Simulation summary

MnSn6 [Cmcm, orthorhombic] by r²SCAN -> density of states within about 0.4 eV of the Fermi level 0.530 states/eV per atom, spin polarisation near the Fermi level -6.77 %, largest spin moment on one atom 3.894 μB
Ag4Ta [C2/m, monoclinic] by HSE -> density of states within about 0.4 eV of the Fermi level 0.538 states/eV per atom
NbO8Ti2V [P2/m, monoclinic], +1.5% biaxial strain parallel to (001) by GGA-PBEsol -> density of states within about 0.4 eV of the Fermi level 0.359 states/eV per atom, spin polarisation near the Fermi level 72.21 %, largest spin moment on one atom 1.544 μB, energy relative to the unstrained cell 3.978 meV/atom, mean in-plane stress, positive in tension 4.266 GPa
AlRuTi [Amm2, orthorhombic], under uniaxial strain of +1.5% in the [001] direction by rev-vdW-DF2 -> density of states within about 0.4 eV of the Fermi level 1.017 states/eV per atom, energy relative to the unstrained cell 1.828 meV/atom, uniaxial stress, positive in tension 2.707 GPa
Ni3Pb4PdPt4 [I4mm, tetragonal] by GGA-PBEsol -> density of states within about 0.4 eV of the Fermi level 0.763 states/eV per atom
CuGa2Rh4Zn [P4/mmm, tetragonal], 33% unlike-species pairs, P4/mmm ordering by vdW-DF-C09 -> density of states within about 0.4 eV of the Fermi level 0.661 states/eV per atom
NiPt3Se8 [R-3m, rhombohedral] by r2SCAN+D3(BJ) -> density of states within about 0.4 eV of the Fermi level 0.199 states/eV per atom
CoIrMgZr [P4_2/mmc, tetragonal] by TASK -> density of states within about 0.4 eV of the Fermi level 0.327 states/eV per atom
BaCuSe3Sn [P2_1/m, monoclinic], +2% biaxial strain parallel to (010) by r²SCAN -> density of states within about 0.4 eV of the Fermi level 0.472 states/eV per atom, energy relative to the unstrained cell 4.242 meV/atom, mean in-plane stress, positive in tension 1.079 GPa
Ag2ZnSnS2Te2 [Ama2] by r²SCAN -> density of states within about 0.4 eV of the Fermi level 0.321 states/eV per atom
Ga3Sc5 [P6_3/mcm, hexagonal], in the Sc5Pb3 lattice by GGA-PBEsol -> density of states within about 0.4 eV of the Fermi level 1.210 states/eV per atom
CoFeSi [Pnma, orthorhombic], under biaxial strain of +2.4% in the (010) plane, other dimensions fixed by HSE -> density of states within about 0.4 eV of the Fermi level 0.324 states/eV per atom, spin polarisation near the Fermi level -37.41 %, largest spin moment on one atom 2.912 μB
Al7NiPt4Rh2 [C2/m, monoclinic] by r²SCAN -> density of states within about 0.4 eV of the Fermi level 0.395 states/eV per atom
SSbY [Pmmn, orthorhombic], in the YAsS lattice by TASK -> density of states within about 0.4 eV of the Fermi level 0.058 states/eV per atom
C4MoSi3 [Pmm2, orthorhombic], ordered Pm structure by r²SCAN -> density of states within about 0.4 eV of the Fermi level 0.275 states/eV per atom, energy relative to the Pmm2 order -0.001 meV/atom
As2BaMn2O [P4/mmm, tetragonal], spin spiral with a rotation angle of 120° by GGA-PBEsol -> density of states within about 0.4 eV of the Fermi level 0.621 states/eV per atom, largest spin moment on one atom 3.013 μB, energy relative to the parallel start 21.13 meV per Mn atom
C3Ge5Si4 [Pm, monoclinic], +5.4% shear, axes [001] and [010] by rMS-RPBEl -> density of states within about 0.4 eV of the Fermi level 0.076 states/eV per atom
O3PbSn [Fd-3m, cubic], pressure: 2 GPa by HISS -> density of states within about 0.4 eV of the Fermi level 0.299 states/eV per atom
PtSiTa [Pnma, orthorhombic], under biaxial strain of +1.5% in the (001) plane, other dimensions fixed by r²SCAN -> density of states within about 0.4 eV of the Fermi level 0.486 states/eV per atom, mean in-plane stress, positive in tension 7.367 GPa
IrLaSi [P2_13, cubic], pressure: 2 GPa by GGA-PBEsol -> density of states within about 0.4 eV of the Fermi level 0.400 states/eV per atom
Ge2Pt7Si2 [P3m1, trigonal], in the Ir7Ge2Si2 lattice by GGA-PBEsol -> density of states within about 0.4 eV of the Fermi level 0.347 states/eV per atom
Ga3Al3N4P2 [P3m1], -1.5% uniaxial strain along [11-20] by r²SCAN -> density of states within about 0.4 eV of the Fermi level 0.046 states/eV per atom, energy relative to the unstrained cell 2.089 meV/atom, uniaxial stress, positive in tension -3.330 GPa
ZrMn2Pd9 [P4/mmm], +2.4% uniaxial strain along [100] by AM05 -> density of states within about 0.4 eV of the Fermi level 0.733 states/eV per atom, spin polarisation near the Fermi level 9.61 %, largest spin moment on one atom 3.952 μB
C5Hf2WZr2 [R-3m, rhombohedral] by GGA-PBEsol -> density of states within about 0.4 eV of the Fermi level 0.225 states/eV per atom